{"formula": "gaseous FeMe2", "case": "name: dimethyliron", "xc": "B2GP-PLYP-D3(BJ)//ωB97X-D3(BJ)", "remark": "not checked against measurements; spin-contaminated", "adiabatic ionization energy [eV]": 8.10, "vertical electron affinity [eV]": 0.48, "adiabatic electron affinity [eV]": 0.54, "anion vertical detachment energy [eV]": 0.49}
{"formula": "amorphous In-Ga oxide (In:Ga = 1:5)", "case": "O atom (bonded to 2 In and 1 Ga; 3.40 Å from the defect) at an O vacancy holding two H (charge 0; as two H on metals; the missing O was bonded to 1 In and 3 Ga; nearest metals Ga at 2.1 Å, Ga at 2.1 Å, In at 2.3 Å, Ga at 2.8 Å and In at 3.5 Å)", "xc": "LAK on r2SCAN geometries", "remark": "such values missed their lab check; a learned potential made the glass", "quadrupole coupling C_Q of ¹⁷O [MHz]": 5.15}